[r2SCAN+D3] melt-quenched amorphous Ge32Se42.2Te25.8 (remark: a learned potential made the glass): formation energy = -0.0873 eV/atom